Calculated properties

Calculations on In substituting for Pb in Pb2ZrTiO6 (space group Pmm2) (1 in 8) with MACE-MPA-0 (machine-learned potential) yield a substitution energy of 0.95 eV. With MACE-MPA-0+D3(BJ) (machine-learned potential), we obtain for an In dopant on a Zn site (In_Zn) in zinc-blende ZnS (1 in 16) a substitution energy of 0.64 eV. With DFT-PBEsol, we obtain for an Au dopant on a Cu site (Au_Cu) in Zr5CuPb3 (space group P63/mcm) (1 in 4) (remark: doubtful: it includes the strain energy of another functional's geometry) a substitution energy of -0.55 eV. With MACE-MPA-0+D3(BJ) (machine-learned potential), we obtain for a Te dopant on a Br site (Te_Br) in SbSBr (space group Pnma) (1 in 8) a substitution energy of 1.63 eV. With rev-vdW-DF2, we obtain for a Sn dopant on a Bi site (Sn_Bi) (next to 2 Se and 4 Te) in Bi2Sb4Se2Te7 (space group P1) (1 in 4) (remark: doubtful: it includes the strain energy of another functional's geometry) a substitution energy of 0.13 eV. Calculations on Cu substituting for Ag (next to 12 Ag) in LiAg7 (space group Fm-3m) (1 in 28) with PET-OMAD-S (machine-learned potential) yield a substitution energy of 0.27 eV. Calculations on an I dopant on a Te site (I_Te) (next to 3 Nb) in NbWSe2Te2 (space group P3m1) (1 in 8) with PET-OMat-S (machine-learned potential) (remark: doubtful: it includes the strain energy of another functional's geometry) yield a substitution energy of -0.24 eV. With PET-OMat-S (machine-learned potential), we obtain for a Sb dopant on a Sn site (Sb_Sn) (next to 3 Ge and 1 Si) in ordered Sn0.25Ge0.625Si0.125 (space group P3m1) (1 in 8) a substitution energy of 0.25 eV. Calculations on a Ge dopant on a Si site (Ge_Si) in SiO2 (space group I41/amd) (1 in 10) with SevenNet-0+D3(BJ) (machine-learned potential) yield a substitution energy of 3.36 eV. With DFT-PBEsol, we obtain for a Cl dopant on a Se site (Cl_Se) (site 1 of 2) in Cd3SeTe2 (space group P3m1) (1 in 6) a substitution energy of 0.30 eV. Calculations on B substituting for C in HfNb2CN2 (space group P-3m1) (1 in 4) with SevenNet-l3i5 (machine-learned potential) yield a substitution energy of 0.09 eV. Calculations on a P dopant on a Sb site (P_Sb) (site 1 of 5) in ordered Ga0.8Al0.2Sb (space group Cm) (1 in 15) with DFT-PBEsol yield a substitution energy of -0.35 eV. With DFT-r2SCAN, we obtain for a W dopant on a Ta site (W_Ta) (next to 4 Nb and 4 Ta) in ordered Ta0.75Nb0.25 (space group Fm-3m) (1 in 24) a substitution energy of -0.16 eV. With DFT-r2SCAN, we obtain for I substituting for Br in Na6O2BrCl (space group Fm-3m) (1 in 4) a substitution energy of 0.67 eV. Calculations on a Sb dopant on a Ge site (Sb_Ge) in A15 Nb3Ge (space group Pm-3n) (1 in 8) with PW91 (remark: doubtful: it includes the strain energy of another functional's geometry) yield a substitution energy of 0.05 eV. Calculations on N substituting for B in ThB2C (space group R-3m) (1 in 12) with DFT-r2SCAN yield a substitution energy of 1.94 eV. Calculations on a Zn dopant on an Al site (Zn_Al) in ordered AlP0.5Sb0.5 (space group P-4m2) (1 in 16) with DFT (LDA) (remark: doubtful: it includes the strain energy of another functional's geometry) yield a substitution energy of 1.04 eV. With DFT-r2SCAN, we obtain for a W dopant on a Nb site (W_Nb) in HfTaNbC3 (space group I4mm) (1 in 5) a substitution energy of 1.80 eV. Calculations on Fe substituting for Al (site 4 of 4) in Al4P3Sb (space group R3m) (1 in 16) with DFT-PBEsol yield a substitution energy of 1.99 eV. With DFT (LDA), we obtain for Tl substituting for K in elpasolite Rb2KGaF6 (space group Fm-3m) (1 in 4) (remark: doubtful: it includes the strain energy of another functional's geometry) a substitution energy of 2.97 eV. Calculations on a C dopant on a N site (C_N) in InBNSb (space group R3m) (1 in 7) with DFT-r2SCAN yield a substitution energy of 1.10 eV. With DFT-r2SCAN, we obtain for a Zr dopant on a Nb site (Zr_Nb) in NbRh (space group P4/mmm) (1 in 16) (remark: doubtful) a substitution energy of -0.51 eV. With TPSS, we obtain for a Ga dopant on an Al site (Ga_Al) (next to 8 Al, 1 Nb and 3 Ti) in TiNbAl6 (space group C2/m) (1 in 18) (remark: doubtful: it includes the strain energy of another functional's geometry) a substitution energy of -0.02 eV. With PET-OMat-S (machine-learned potential), we obtain for a vanadium dopant on a W site in KRbWCl6 (space group F-43m) (1 in 4) a substitution energy of -2.01 eV. Calculations on a Sc dopant on a Zr site (Sc_Zr) in ordered Hf0.5Zr0.5O2 (space group Pmn21) (1 in 4) with PET-OMat-S+D3(BJ) (machine-learned potential) yield a substitution energy of 2.32 eV. Calculations on Ge substituting for P in ZnSnP2 (space group P-4m2) (1 in 16) with DFT-PBEsol (remark: doubtful: it includes the strain energy of another functional's geometry) yield a substitution energy of 1.14 eV. With DFT-PBEsol, we obtain for an Y dopant on a Hf site (Y_Hf) (site 1 of 2) in D024 HfPt3 (1 in 8) a substitution energy of 0.32 eV. With DFT (LDA), we obtain for a Sb dopant on a Ge site (Sb_Ge) in GeSi2O6 (space group C2) (1 in 4) (remark: doubtful: it includes the strain energy of another functional's geometry) a substitution energy of 2.61 eV. Calculations on a Ta dopant on a Nb site (Ta_Nb) (next to 4 C and 1 N) in Nb2Cr2CN (space group P4mm) (1 in 8) with DFT-r2SCAN yield a substitution energy of -0.11 eV. With MACE-MPA-0 (machine-learned potential), we obtain for Sb substituting for Zn (site 2 of 2) in MgZn3Te4 (space group Pmm2) (1 in 12) a substitution energy of 2.13 eV. Calculations on a Ge dopant on a Ga site (Ge_Ga) (site 3 of 3) in ordered Al0.5Ga0.5As (space group Cm) (1 in 9) with revPBE+D3(BJ) (remark: doubtful: it includes the strain energy of another functional's geometry) yield a substitution energy of 1.29 eV. With DFT (LDA), we obtain for a Ge dopant on an As site (Ge_As) in SrAg4AsSb (space group R3m) (1 in 4) (remark: doubtful: it includes the strain energy of another functional's geometry) a substitution energy of 0.51 eV.